formula; system; functional; remark; result
Zn5 cluster adsorbed on monolayer MoS2; lowest-energy structure lying parallel to the surface; r²SCAN+rVV10; -; "shortest Zn-Zn internuclear distance in the cluster 2.54 angstrom; minimum distance to surface S atoms 2.84 angstrom; cluster net charge from Bader analysis 0.69 e; total Hirshfeld spin moment of the cluster 0.0 Bohr magnetons; energy to detach the cluster from the support with its shape held frozen (positive if bound) 1.80 eV"
an interstitial O2 molecule in amorphous In-Ga-Zn oxide (In:Ga:Zn = 3:2:1); mean over sites beside voids; DFT-HSE06; "a learned potential made the glass; not checked against measurements; it may sooner change its charge at most sites; a lower hop is often missed; one hop doesn't show how mobile it is; the sites that gave a value needn't be typical"; barrier height of the easiest single hop of O2 to a new site, charge state 0 1.93 eV
interstitial fluorine in amorphous InGaZnO4 quenched at 3 K/ps; charge -1, as a fluoride ion, with F bonded to Zn at 2.04 Å, In at 2.23 Å, Zn at 2.30 Å, In at 2.43 Å; DFT-r2SCAN; a learned potential made the glass; "wavenumber of the highest harmonic normal mode of the defect in a frozen host 415 cm^-1; atoms-in-molecules (AIM) charge on that fluorine atom -0.82 e"
aqueous cleavage of the Sn-O bond of Sn(OH)3-OGa(OH)2(H2O) (a cluster model of an oxide of In, Ga, Zn or Sn, such as IGZO or ITO) by water; microsolvated by 3 additional waters, hydrolysis in pure water; ωB97M-V/C-PCM//B3LYP-D4; "this method missed its lab check; the metal has fewer neighbors than in many solids, so may react far more easily than its film; the metal may hold too few waters; ωB97M-V's barriers on metals are below measured ones; forms with a further bridge, which can be much lower, were left out"; "largest free energy barrier at 25 °C measured from the reactants or any preceding minimum 51.8 kJ/mol; log₁₀(k_TST/s⁻¹) per bond (pure H₂O, 25 °C) 3.7"